the isolated neutral Se–Br diatomic system (lowest electronic state found, head-on collision, by centre-of-mass energy) was studied in scalar-relativistic CCSD(T) (remark: not checked against measurements), where its distance of closest approach (at 1 eV) equals 1.820 Å, its distance of closest approach (at 3 eV) equals 1.737 Å, its distance of closest approach (at 10 eV) equals 1.576 Å, its distance of closest approach (at 30 eV) equals 1.365 Å, its distance of closest approach (at 100 eV) equals 1.088 Å and its distance of closest approach (at 300 eV) equals 0.834 Å.
Within rev-vdW-DF2//r2SCAN+rVV10, the reaction [C4H7O2]* + MoCl5 → Cl* + [C4H7O2]MoCl4 at a full inhibitor layer of butanoic acid (bound by nPrCOOH + OH* → C4H7O2* + H2O; 3.4 per nm²) on a-SiO2 with a surface OH coverage of 4.1 per nm² (1.45 nm² cell) (remark: not checked against measurements; an unconfirmed saddle; one patch of a glass that a learned potential made; the slab has a lower form) is found to have a transition-state energy (relative to the separated reactants) of 0.78 eV and an activation barrier (from the adsorbed state) of 1.88 eV.
A Ga atom (bonded to 4 O; 3.97 Å from the defect) at an O vacancy (charge +2; the missing O was bonded to 1 In and 2 Ga; nearest metals Ga at 2.0 Å, In at 2.4 Å, Ga at 2.5 Å, Ga at 3.4 Å and Ga at 3.7 Å) in amorphous In-Ga-O with In:Ga = 1:5 was studied in HSE06 on r2SCAN geometries (remark: such values missed their lab check; a learned potential made the glass; the structure isn't a minimum in HSE06; includes a lasting rearrangement of the glass), where its quadrupole coupling C_Q of ⁷¹Ga equals 13.7 MHz.
Within HSE06 on r2SCAN geometries, an O atom (bonded to 3 Ga; 3.45 Å from the defect) at interstitial H (charge -1; as a hydroxyl; nearest metals Ga at 2.5 Å, Ga at 2.6 Å, Ga at 2.6 Å, Ga at 2.7 Å and Ga at 3.0 Å) in amorphous Ga2O3 (remark: such values missed their lab check; a learned potential made the glass; metals trap two of the electrons, and in HSE06 such forms are almost never as stable as charge +1) is found to have a quadrupole coupling C_Q of ¹⁷O of 6.29 MHz.
Within r2SCAN, the Σ11 (332)[1-10] symmetric tilt grain boundary in rock-salt ZrN (remark: not checked against measurements; a lower structure may exist; the cut leaves faces that lie above the crystal's plain ones) is found to have a work of separation of 3.71 J/m².
t-phase Hf0.5Zr0.5O2 (P42/nmc) with 3.12% Mg (cation-site basis) and 1.56% compensating O vacancies (O-site basis) (clamped to the polar phase's (111) plane at -1% biaxial strain, in its own lowest orientation, one quasi-random Zr16Hf15MgO63 cell) was studied in HSE06 on r2SCAN+rVV10 geometries (remark: the same calculation in r2SCAN+rVV10 missed its lab check; the tetragonal cell is distorted, and is tetragonal only on average), where its energy relative to the polar Pca21 film equals 29.9 meV per formula unit.
Within r2SCAN+rVV10, the reaction Si-H* + MgCp2 → Si-Mg(C5H5)* + CpH (ligand exchange on a hydrogen-ended surface) on Si(111) with a monolayer of hydrogen (one H bound to each top Si) (1.15 nm² cell) is found to have a H-C distance at the transition state (a bond that the reaction forms) of 1.38 Å, a Mg-Si distance at the transition state (a bond that the reaction forms) of 3.14 Å, a Si-H distance at the transition state (a bond that the reaction breaks) of 1.92 Å, a Mg-C distance at the transition state (a bond that the reaction breaks, shortest of 5) of 2.42 Å, a Mg-C distance at the transition state (a bond that the reaction breaks, longest of 5) of 2.57 Å and a lower bound on the transition state's imaginary frequency of 806 cm-1.
Within RPBE//rev-vdW-DF2, AlCpCl2 adsorbed on Al/Rh-terminated RhAl(110) (remark: the same calculation in rev-vdW-DF2 missed its lab check) is found to have an adsorption energy (negative if bound) of -0.88 eV and a formation energy (against Al(s), CH4(g), HCl(g) and H2(g)) of 3.55 eV.
Within RPBE, the jump of one matrix silicon atom into an adjacent vacant silicon site in orthorhombic palladium monosilicide (Pnma, #62) (3.61 Å jump with fractional vector 0.15, -0.5, -0.5) (remark: not checked against measurements) is found to have an energy barrier of 1.01 eV.
the reaction Ni(CH2CHCH)(Cp)* → Ni(Cp)* + CH2CHCH* on Si-terminated NiSi2(111) was studied in RPBE//rev-vdW-DF2 (remark: this method puts whole depositions too far uphill), where its reaction energy (each species adsorbed separately) equals -0.72 eV.
A surface Co atom (bonded to 7 Si, and to Cl of the adsorbate; 0.5 Å below the adsorbate-free surface's top heavy atom; one of 2 alike) beside reacted SiCl4 (split into Cl2Si (on Co) and 2 × Cl (on Co and Si)) on bare CoSi2(111), ending in a Si-Co-Si trilayer (coverage 0.91 per nm²) was studied in r2SCAN+rVV10 (remark: other products may be lower), where its shortest bond length Co-Si equals 2.24 Å, its longest bond length Co-Si equals 2.40 Å and its bond length Co-Cl (to the adsorbate) equals 2.37 Å.
Ag(Sn) in tetragonal rutile stannic oxide (charge +1, atom: Sn with 6 O at 2.05 to 2.08 Å, 3.2 Å from the defect) was studied in r2SCAN, where its Bader charge of Sn (ground state) equals 2.58 e and its change in the Bader charge of Sn (from the perfect crystal) equals 0.00 e.
Within r2SCAN, V_O in a-In-Ga-Zn-O (In:Ga:Zn = 5:1:6) (mean over samples, Fermi level at the conduction band minimum, against ½O2) (remark: a learned potential made the glass; not checked against measurements) is found to have a formation energy at the most stable site (charge +2) of 1.57 eV and a formation energy at the most stable site (charge 0) of 2.67 eV.
the gas-phase dissociation Zn(MeCp)2⁺ → Zn(MeCp) + MeCp⁺ was studied in ωB97M-V//ωB97X-D3(BJ) (remark: not checked against measurements; a ground state's spin is unsure), where its dissociation energy at 0 K equals 3.39 eV.
zb-GaN:Ca,Ti with Ca on 25% and Ti on 25% of cation sites (stress-free, one quasi-random Ga24Ca12Ti12N48 cell) was studied in r2SCAN+rVV10 (remark: the same calculation in HSE06 missed its lab check), where its calculated band gap (counting any defect levels) equals 1.31 eV.
Within transition-state theory on r2SCAN+rVV10, one H2O molecule in amorphous SiBCN with 8 at.% H (Si28B24N54C8H10 model) (remark: not checked against measurements; the glass is a bond-switching model; for the intact gas, which may also react with the glass; may be too low, as a cell with no path isn't counted; uncertain by an order of magnitude or more; a real film may be far more permeable; in some cells what the saddle joins is unconfirmed, or the barrier is only a lower bound for its path, or a lower path may be missing, or the gas only turns or shifts at the saddle) is found to have a log10 of the permeability in mol/(m s Pa) (dilute gas, 200 °C, median over 4 cells) of -19.1 and a log10 of the permeability in mol/(m s Pa) (dilute gas, 400 °C, median over 4 cells) of -18.1.
Within r2SCAN+rVV10 on rev-vdW-DF2 geometries, an ordered monolayer of the thiol C10H5F17S (R-SH → RS* + ½ H2, R = 1H,1H,2H,2H-perfluorodecyl) on clean Au(111) (2.29 molecules per nm², 1 per cell) (remark: this kind of calculation missed its lab check; without the metal adatoms that real thiolates bind; such changes were mostly too negative; without the herringbone reconstruction) is found to have a change in work function on coating of -0.15 eV.
Within ωB97M-V//PBE0-D3(BJ), gaseous V(OEt)4 is found to have a ground-state spin multiplicity of 2.
Within transition-state theory on optB88-vdW//r2SCAN+rVV10 (no better than guessing on published processes), the initial uptake of bis(ethylcyclopentadienyl)ruthenium after the inhibitor CF3COOH (100 Pa; a full layer wherever it stays) on bare TiN(100) versus amorphous Si3N4 with 4.3 NH2 and 4.3 NH per nm² (precursor at 10 Pa) (remark: r2SCAN+rVV10 missed its lab check on sticking probabilities; first steps on ideal surfaces, not a film's selectivity; one patch of a glass that a learned potential made; the slab has a lower form; this approach missed its lab check on selectivity; uptake on Si3N4 may be too high; uptake on TiN(100) may be too low) is found to have a log10 of the uptake rate on TiN(100) over that on Si3N4 (150 °C) of -3.1, a log10 of the uptake rate on TiN(100) over that on Si3N4 (250 °C) of -2.4 and a log10 of the uptake rate on TiN(100) over that on Si3N4 (350 °C) of -1.9.
lone iron atom on a free-standing one-layer 1H-WS2 membrane with a small pore of two neighbouring missing S columns (where it lands, in a periodic sheet of 77 atoms) was studied in HSE06+rVV10 on r2SCAN+rVV10 geometries, where its highest filled level relative to the vacuum (on the atom's side) equals -5.53 eV and its lowest empty level relative to the vacuum (on the atom's side) equals -4.60 eV.
A Ga atom (bonded to 4 O at 1.80 to 1.88 Å) in amorphous In-Ga-Zn oxide (In:Ga:Zn = 2:1:2) (defect-free, quenched sample 4) was studied in LAK on r2SCAN geometries (remark: such values missed their lab check; a learned potential made the glass), where its quadrupole coupling C_Q of ⁷¹Ga equals -14.9 MHz.
An H atom (of a hydroxyl; nearest O at 0.970 and 2.08 Å; its O has Zn at 2.06 Å (which has 4 O), In at 2.30 Å (6 O), In at 2.37 Å (6 O)) at interstitial H (charge -1; as a hydroxyl; nearest metals Zn at 2.7 Å, In at 2.7 Å, In at 2.8 Å, Zn at 2.8 Å and In at 3.0 Å) in amorphous In-Zn-O with In:Zn = 1:1 was studied in HSE06 on r2SCAN geometries (remark: such values missed their lab check, which had only other elements; a learned potential made the glass; it may ionize in a larger cell; metals trap two of the electrons, and in HSE06 such forms are almost never as stable as charge +1; includes a lasting rearrangement of the glass), where its quadrupole coupling C_Q of ²H equals 0.285 MHz and its field-gradient asymmetry η equals 0.02.
Within ωB97X-D3(BJ), the gas-phase ligand-exchange reaction Al(CH3)2Cl + AlH(CH3)2 → AlH(CH3)Cl + Al(CH3)3 is found to have a reaction entropy at 298 K and 1 bar of -5.6 J/(mol K) and a zero-point contribution to the reaction enthalpy of -0.2 kJ/mol.
Within r2SCAN+rVV10, HfF4 on the bare RuO2(110) surface (coverage 0.85 per nm², intact) (remark: the slab's magnetism is unchecked; the slab's magnetism is probably much exaggerated) is found to have a shortest bond from adsorbate Hf to surface O of 2.23 Å, a shortest bond from adsorbate F to surface Ru of 2.04 Å and a largest change in Hf-F bond length on adsorption of 0.246 Å.
Within optB88-vdW//r2SCAN+rVV10, the reaction WOCl4 → WOCl3* + Cl* (with one of the surface's O pulled off it and onto the W in the product's settled form) on amorphous Al2O3 with 7.2 OH per nm² (1.11 nm² cell) (remark: r2SCAN+rVV10 missed its lab check on barriers; a higher saddle may lie on the way; includes a surface proton's move; one patch of a glass that a learned potential made; other bonds change too; the slab has a lower form) is found to have an activation barrier (from the adsorbed state) of 0.67 eV.
The reaction MoF6 → MoF5* + F* (with further changes of bonds) on bare C54-TiSi2(001) (1.57 nm² cell) was studied in RPBE//r2SCAN+rVV10 (remark: not checked against measurements; other bonds change too; the slab has a lower form), where its reaction energy (from the separated reactants to the adsorbed products) equals -3.77 eV.
Al(CH3)3/Mo(321) was studied in detailed balance with unit sticking on rev-vdW-DF2 (remark: this method missed its lab check on binding energies; some starts fell apart, so it may be short-lived), where its log10 of the desorption rate constant in s⁻¹ (200 °C) equals -7.7, its log10 of the desorption rate constant in s⁻¹ (300 °C) equals -3.2 and its log10 of the desorption rate constant in s⁻¹ (400 °C) equals -0.1.
Within optB88-vdW//rev-vdW-DF2, the reaction Hf(N(CH3)2)(NH3)* → Hf(HN(CH3)2)(NH2)* on Hf/N-terminated HfN(100) (remark: this method puts whole depositions too far uphill; the program warned about an electronic state) is found to have a reaction energy (each species adsorbed separately) of -0.09 eV.
Within ωB97M-V/C-PCM//B3LYP-D4, the reaction H2O + [BF3(OH)]⁻ → HF + [BF2(OH)2]⁻ in aqueous solution (undissociated molecules at 1 mol/L in pure water, no explicit solvent) (remark: ωB97M-V favors borates' fluorination far too much, to judge by measurements) is found to have a Gibbs energy of reaction at 25 °C of 53.0 kJ/mol.
Within r2SCAN+rVV10, MoO2Cl2 adsorbed on bare bixbyite In2O3(111) (coverage 0.56 per nm², intact) (remark: at best metastable, as a reacted form is lower in r2SCAN+rVV10) is found to have a shortest bond from adsorbate Cl to surface In of 2.59 Å, a shortest bond from adsorbate O to surface In of 2.31 Å, a shortest bond from adsorbate Mo to surface O of 2.00 Å, a largest change in Mo-Cl bond length on adsorption of 0.289 Å and a largest change in Mo-O bond length on adsorption of 0.061 Å.
one Pd atom on free-standing graphene with a trivacancy was studied in r2SCAN+rVV10 (remark: not checked against measurements; the atom falls into the opening, which then holds it; leaving the opening costs more), where its barrier to pass through the sheet from where it lands equals 0.00 eV.
Within r2SCAN on r2SCAN+rVV10 geometries, a C atom (in C7H9Ru; bonded to 3 H and C) of the adsorbed product of the step O-H* + Ru(EtCp)(dmpd) → O-Ru(EtCp)* + Hdmpd (dmpd = 2,4-dimethylpentadienyl) on hydroxylated monoclinic HfO2(-111), with 2.3 terminal OH and 2.3 bridging OH per nm² (coverage 0.76 per nm²) (remark: the product may have lower forms) is found to have a Bader charge of C (ground state) of 0.00 e, a Bader charge of C (with the core hole, counting its charge) of -1.13 e and an adsorbate's gain of Bader electrons with the core hole (which overstates the charge transfer) of 0.11.